DFT results

Formula  Space group  Case  Theory  Result
Zr5Sc3Si  Fmm2, #42  -  DFT-r2SCAN  density 5.204 g/cm³; mean distance to the nearest neighbour 3.028 Å; lattice constant a 4.203 Å; lattice constant b 13.64 Å; lattice constant c 13.78 Å; mean distance from Sc to its 12 nearest neighbours 3.173 Å
Cs2AgCuBr6  I4/mmm, #139  -  DFT-PBEsol  bulk modulus 16 GPa
CoCu3Al5  I-4m2  (100) surface, 4.0 Å film  DFT-HSE06  calculated band gap 0.0 eV
Pt9Li2Ag  P-3m1, #164  -  DFT-r2SCAN  density 17.57 g/cm³; mean distance to the nearest neighbour 2.727 Å; lattice constant a 5.504 Å; lattice constant c 6.764 Å; mean distance from Ag to its 12 nearest neighbours 2.775 Å; mean distance from Li to its 12 nearest neighbours 2.745 Å
Sr2MgSb2  Cmc2_1, #36  (100)-oriented surface, 7.1 Å film  HISS  calculated smallest direct gap 0.886 eV
InAl4As3Sb2  Cm, #8  -  HSE12  calculated band gap 2.0 eV
Ag2PdSn  P-6m2, #187  (11-20)-oriented surface, 7.5 Å film  DFT-HSE06  calculated band gap 0.0 eV
Sc4Si2N  I4/mmm, #139  -  MS-PBEl  density of states within about 0.4 eV of the Fermi level 0.642 states/eV per atom